Simulation summary

compound  space group  system  theory  remark  result
Nb5WC2N4  P3m1  -  r2SCAN  -  electronic density of states near the Fermi level (within about 0.4 eV) 0.281 states/eV per atom
La₆PtSe₅  #12  -  r2SCAN+SOC  -  electronic density of states near the Fermi level (within about 0.4 eV) 0.583 states/eV per atom
ordered In₀.₈Ga₀.₂P₀.₄As₀.₆  #5  -  PBEsol  -  lowest zone-center optical phonon frequency (negative if imaginary) 63.10 1/cm
W₂MoSe₄Te₂  #8  -  r2SCAN+D3(BJ)  -  calculated band gap E_g 1.0 eV
(110)-oriented Fe₂Ni₃Cu surface  #123  7.0 Å thick layer  EAM (force field)  -  E_surf 1.7 J/m²
ordered GeZr₀.₅Ti₀.₅O₃  #160  Li-on-Ge substitution (site 2 of 2), 1 out of 6  WC  doubtful  total spin moment per cell 0.125 μB; maximum spin magnetic moment on a single atom 0.067 μB
Cd₄SnSe₅  #12  Bi-on-Cd substitution (site 1 of 2), 1 out of 12  HISS  -  electronic density of states near the Fermi level (within about 0.4 eV) 0.083 states/eV per atom
(11-20)-oriented Ba₂MgAu₆Si surface  #166  10.1 Å thick layer  vdW-DF3-opt1  -  workfunction 4.1 eV